{"formula": "NaZn2(SeO3)2(OH)", "sg": "Pnma", "xc": "r2SCAN", "2p-projected electron count per O site in the occupied bands": 5.0, "O 2p-band center vs. VBM (occupied states) [eV]": -2.82}
{"formula": "InHgAgBr4", "sg": "C2/m", "xc": "r2SCAN+rVV10", "4d-projected electron count per Ag site in the occupied bands": 9.9, "Ag 4d-band center vs. VBM (occupied states) [eV]": -2.83, "5d-projected electron count per Hg site in the occupied bands": 10, "Hg 5d-band center vs. VBM (occupied states) [eV]": -5.55, "5s-projected electron count per In site in the occupied bands": 0.9, "In 5s-band center vs. VBM (occupied states) [eV]": -6.78}
{"formula": "K2NaNpO5", "sg": "Immm", "xc": "r2SCAN", "3p-projected electron count per K site in the occupied bands": 6.0, "K 3p-band center vs. VBM (occupied states) [eV]": -12.36, "6d-projected electron count per Np site in the occupied bands": 1.8, "Np 6d-band center vs. VBM (occupied states) [eV]": -3.40, "5f-projected electron count per Np site in the occupied bands": 3.5, "Np 5f-band center vs. VBM (occupied states) [eV]": -2.12}
{"formula": "UTlCl6", "sg": "C2/m", "xc": "r2SCAN+rVV10", "3p-projected electron count per Cl site in the occupied bands": 5.2, "Cl 3p-band center vs. VBM (occupied states) [eV]": -2.27}
{"formula": "MnI2·2H2O", "sg": "C2/m", "xc": "r2SCAN+U+rVV10", "3d-projected electron count per Mn site in the occupied bands": 5.2, "Mn 3d-band center vs. VBM (occupied states) [eV]": -3.36, "2p-projected electron count per O site in the occupied bands": 5.1, "O 2p-band center vs. VBM (occupied states) [eV]": -5.94, "1s-projected electron count per H site in the occupied bands": 0.4, "H 1s-band center vs. VBM (occupied states) [eV]": -8.59}
{"formula": "GaTlSb2O8", "sg": "Cmmm", "xc": "r2SCAN", "4p-projected electron count per Ga site in the occupied bands": 0.7, "Ga 4p-band center vs. VBM (occupied states) [eV]": -3.94, "5s-projected electron count per Sb site in the occupied bands": 0.7, "Sb 5s-band center vs. VBM (occupied states) [eV]": -8.35, "5p-projected electron count per Sb site in the occupied bands": 1.1, "Sb 5p-band center vs. VBM (occupied states) [eV]": -4.75}
{"formula": "Ce3Mg2Pt3Ga", "sg": "Amm2", "xc": "r2SCAN", "5d-projected electron count per Ce site in the occupied bands": 2.4, "band center ε_5d − EF of occupied Ce states [eV]": -2.54, "4f-projected electron count per Ce site in the occupied bands": 1.2, "band center ε_4f − EF of occupied Ce states [eV]": -0.33, "5d-projected electron count per Pt site in the occupied bands": 9.0, "band center ε_5d − EF of occupied Pt states [eV]": -3.58}
{"formula": "Al7ZnLa2", "sg": "P4mm", "xc": "r2SCAN", "5d-projected electron count per La site in the occupied bands": 2.3, "band center ε_5d − EF of occupied La states [eV]": -2.53, "4f-projected electron count per La site in the occupied bands": 0.2, "band center ε_4f − EF of occupied La states [eV]": -1.45, "3d-projected electron count per Zn site in the occupied bands": 9.9, "band center ε_3d − EF of occupied Zn states [eV]": -8.00}
{"formula": "AgPd12La4", "sg": "Im-3m", "xc": "r2SCAN", "4d-projected electron count per Ag site in the occupied bands": 9.8, "band center ε_4d − EF of occupied Ag states [eV]": -4.80}
{"formula": "Al2Tc2LaB", "sg": "P4/mmm", "xc": "r2SCAN", "3p-projected electron count per Al site in the occupied bands": 2.1, "band center ε_3p − EF of occupied Al states [eV]": -2.56, "2p-projected electron count per B site in the occupied bands": 2.3, "band center ε_2p − EF of occupied B states [eV]": -3.17}
{"formula": "La6MgZn2", "sg": "Immm", "xc": "r2SCAN", "5d-projected electron count per La site in the occupied bands": 2.5, "band center ε_5d − EF of occupied La states [eV]": -1.00, "4f-projected electron count per La site in the occupied bands": 0.1, "band center ε_4f − EF of occupied La states [eV]": -0.63, "3d-projected electron count per Zn site in the occupied bands": 9.9, "band center ε_3d − EF of occupied Zn states [eV]": -7.17}
{"formula": "BiIn2La8", "sg": "C2/m", "xc": "r2SCAN", "5d-projected electron count per La site in the occupied bands": 2.3, "band center ε_5d − EF of occupied La states [eV]": -1.18, "4f-projected electron count per La site in the occupied bands": 0.1, "band center ε_4f − EF of occupied La states [eV]": -0.79, "5s-projected electron count per In site in the occupied bands": 1.2, "band center ε_5s − EF of occupied In states [eV]": -5.35}
{"formula": "AlAsS4", "sg": "I222", "xc": "r2SCAN+rVV10", "3p-projected electron count per Al site in the occupied bands": 1.6, "4s-projected electron count per As site in the occupied bands": 1.4, "As 4s-band center vs. VBM (occupied states) [eV]": -12.57, "4p-projected electron count per As site in the occupied bands": 2.7, "3p-projected electron count per S site in the occupied bands": 4.5, "S 3p-band center vs. VBM (occupied states) [eV]": -2.18}
{"formula": "Sn2InZn2", "sg": "P4/mbm", "xc": "r2SCAN", "5s-projected electron count per Sn site in the occupied bands": 1.8, "band center ε_5s − EF of occupied Sn states [eV]": -6.71, "5p-projected electron count per Sn site in the occupied bands": 2.7, "band center ε_5p − EF of occupied Sn states [eV]": -3.23}
{"formula": "Na3Au(S2O3)2·2H2O", "sg": "P21/c", "xc": "r2SCAN", "2p-projected electron count per O site in the occupied bands": 4.9, "O 2p-band center vs. VBM (occupied states) [eV]": -3.99}
{"formula": "NiLa6Ge2S14", "sg": "P3", "xc": "r2SCAN", "5d-projected electron count per La site in the occupied bands": 1.7, "4f-projected electron count per La site in the occupied bands": 0.2, "La 4f-band center vs. VBM (occupied states) [eV]": -1.53, "3d-projected electron count per Ni site in the occupied bands": 8.5, "Ni 3d-band center vs. VBM (occupied states) [eV]": -2.10, "4s-projected electron count per Ge site in the occupied bands": 1.2}